Simulation summary

formula & symmetry & system & method & remark & result \\
\hline
gas-phase reaction SiMe3(NEtMe) → SiHMe3 + MeN=CHMe & - & - & ωB97M-V//PBE0-D3(BJ) & not checked against measurements & reaction enthalpy at 298 K 129.5 kJ/mol; Gibbs energy of reaction at 298 K and 1 bar 80 kJ/mol; Gibbs energy of reaction at 500 K and 1 bar 45 kJ/mol; Gibbs energy of reaction at 700 K and 1 bar 10 kJ/mol \\
zirconium-doped Pca2_1 HfO$_2$ (25% of cation sites) with the dopants filling neighbouring cation planes perpendicular to the polar c axis successively & - & unclamped Hf$_{24}$Zr$_8$O$_{64}$ supercell, homogeneous polarization inversion that interconverts the polar and nonpolar layers & PBEsol & the same calculation in r2SCAN+rVV10 missed its lab check; another path to the same state is lower; real films switch at far lower fields & intrinsic coercive field from the path's steepest slope (forward) 16.9 MV/cm; intrinsic coercive field from the path's steepest slope (backward) 16.8 MV/cm \\
the aqueous cleavage of the Ge-O bond of Ge(OH)3-OSi(OH)3 (a cluster model of SiGe's oxide) by water & - & 3 further explicit waters, in pure water, associative path & r2SCAN-D4/SMD//B3LYP-D4 & this method missed its lab check & Gibbs energy of the reactant complex relative to the separated reactants (25 °C) -4.2 kJ/mol; Gibbs energy of the first intermediate relative to the separated reactants (adduct, 25 °C) 9.9 kJ/mol; Gibbs energy of the second intermediate relative to the separated reactants (adduct, 25 °C) 31.4 kJ/mol; Gibbs energy of the third intermediate relative to the separated reactants (adduct, 25 °C) 27.8 kJ/mol; Gibbs energy of the product complex relative to the separated reactants (25 °C) 3.3 kJ/mol \\
wurtzite-phase ZnO(0001) ALD starting surface with 5.6 bridging hydroxyls (OH) per nm² & - & reaction O-ZnEt* + O3 → O-Zn(CH2CH2-OOOH)* (oxidant's insertion; following O-H* + ZnEt2 → O-ZnEt* + C2H6; the grafted Zn is bonded to one O and one OH of the surface), 1.08 nm² supercell & RPBE//r2SCAN+rVV10 & not checked against measurements; a higher saddle may lie on the way; a spin crossing wasn't calculated; an electron probably moves on adsorption; its electronic state is in doubt; one determinant describes ozone poorly; the polar slab has an unscreened field; the surface has already gained unpaired spins & activation barrier (from the adsorbed state) 0.62 eV \\
*CH$_3$N(C)CH$_2$CH$_2$N(CH$_2$)CH$_3$ → *CH$_3$N(C)CH$_2$CH$_2$N(CH)CH$_3$ + *H on the Al/Ni-terminated NiAl(110) facet & - & - & harmonic transition-state theory on rev-vdW-DF2 & this method missed its lab check on barriers & log10 of the forward rate constant in s⁻¹ (200 °C) 6.0; log10 of the forward rate constant in s⁻¹ (300 °C) 7.2; log10 of the forward rate constant in s⁻¹ (400 °C) 8.0; log10 of the backward rate constant in s⁻¹ (300 °C, per site at unit coverages) 7.6 \\
O-site vacancy in amorphous quaternary In–Ga–Zn–O, In:Ga:Zn = 1:2:1 & - & average of 4 O sites with 1 In, 2 Ga and 1 Zn as nearest neighbors & HSE06 & a learned potential made the glass; probably too shallow; leaves out levels buried in the valence band & filled Kohn-Sham defect level relative to the conduction band minimum (charge 0) -1.73 eV \\
HCOOH(ads) on Rh(111) & - & - & detailed balance with unit sticking on r2SCAN+rVV10//rev-vdW-DF2 & the same calculation in rev-vdW-DF2 missed its lab check on binding energies; some starts fell apart, so it may be short-lived; the slab's lower magnetic state isn't used & log10 of the desorption rate constant in s⁻¹ (200 °C) 6.9; log10 of the desorption rate constant in s⁻¹ (300 °C) 8.5; log10 of the desorption rate constant in s⁻¹ (400 °C) 9.6 \\
N on O's site in amorphous InGaZnO4 of low density (5.24 g/cm³) & - & at an O site originally bonded to Ga at 1.86 Å, Ga at 1.88 Å, Zn at 2.04 Å, Fermi level at the conduction band minimum, against ½N2 and ½O2 & r2SCAN & a learned potential made the glass; not checked against measurements, and a related check on crystals missed; a single hole may be bound too weakly; one site in one model & formation energy (charge 0) 4.24 eV \\
CuAu-I ordered InGaAs2 & P-4m2 & Si on Ga's site next to a vacancy of In, an ordered alloy, in its lowest form at each charge & HSE06 & not checked against measurements & relaxation volume (charge 0) -27.3 Å³; slope of the formation energy with tensile biaxial strain in the (001) plane (charge 0) 211 meV/%; slope of the formation energy with tensile strain under uniaxial stress along [100] of the tetragonal cell (charge 0, minimum over orientations) 88 meV/%; slope of the formation energy with tensile strain under uniaxial stress along [100] of the tetragonal cell (charge 0, maximum over orientations) 118 meV/% \\
clean AlAs(110) surface & - & reaction SiH4(g) → SiH3* + H* (dissociative adsorption; SiH3 goes to the As atom and H to the Al atom) at two bonded surface atoms (bare Al and bare As), cell area 1.36 nm² & transition-state theory on rev-vdW-DF2//r2SCAN+rVV10 & r2SCAN+rVV10 missed its lab check on barriers & log10 of the rate of crossing the barrier in s⁻¹ (from the gas at 1 Torr, per free site, 400 °C) -1.1; log10 of the rate of crossing the barrier in s⁻¹ (from the gas at 1 Torr, per free site, 550 °C) -0.5; log10 of the rate of crossing the barrier in s⁻¹ (from the gas at 1 Torr, per free site, 700 °C) 0.0; log10 of the rate constant of crossing the barrier in s⁻¹ (from the adsorbed state, 400 °C) 5.6; log10 of the rate constant of crossing the barrier in s⁻¹ (from the adsorbed state, 550 °C) 6.6; log10 of the rate constant of crossing the barrier in s⁻¹ (from the adsorbed state, 700 °C) 7.3 \\
Ge & Fd-3m & Bi on Ge's site at the intrinsic stacking fault on (111), charge +1, relative to its site in the bulk & r2SCAN (VASP) & not checked against measurements & site energy (0.4 Å from the fault's middle, in hexagonal stacking) -0.078 eV; site energy (2.9 Å from the fault's middle, in hexagonal stacking) -0.058 eV; site energy (3.7 Å from the fault's middle, in cubic stacking) -0.018 eV; site energy (10.3 Å from the fault's middle, in cubic stacking) 0.000 eV \\
neutral loss of NH$_3$ on electron ionization of gaseous BCl(NH$_3$) (products: BCl⁺ + NH$_3$ + 2 e⁻) & - & - & ωB97M-V//ωB97X-D3(BJ) & not checked against measurements & thermochemical threshold energy at 0 K 10.15 eV \\
wurtzite AlN & P63mc & Si on Al's site, in its lowest form at each charge & HSE06 & not checked against measurements & transition level above valence band (+1/-1) 5.53 eV; pressure coefficient of the transition level's height above the valence band (+1/-1) 21 meV/GPa; pressure coefficient of the transition level's depth below the conduction band (+1/-1) 23 meV/GPa \\
amorphous HfO2 with 6.7 OH per nm² & - & MoO2Cl2 adsorbed, 1.19 nm² cell & rev-vdW-DF2//r2SCAN+rVV10 & not checked against measurements; one patch of a glass that a learned potential made & molecular adsorption energy (negative if bound) -1.50 eV \\
diamond cubic Si & Fd-3m & Fe on Si's site, charge 0, spin 2, about Cs symmetry, nucleus: Si with 4 Si at 2.34 to 2.36 Å, 3.87 Å from the atom with the most spin, mean of 2 alike & PBEsol on HSE06 geometries & not a gapped ground state in this method; the isotropic part lacks core polarization & isotropic ²⁹Si hyperfine coupling a -4.95 MHz; axial ²⁹Si hyperfine coupling b (A∥ = a + 2b) -0.91 MHz \\
the gas-phase reaction Cu(NEtMe) → CuH + MeN=CHMe & - & - & transition-state theory on r2SCAN-D4//PBE0-D3(BJ) & not checked against measurements & log10 of the high-pressure rate constant in s⁻¹ (200 °C) -2.0; log10 of the high-pressure rate constant in s⁻¹ (300 °C) 0.7; log10 of the high-pressure rate constant in s⁻¹ (400 °C) 2.6 \\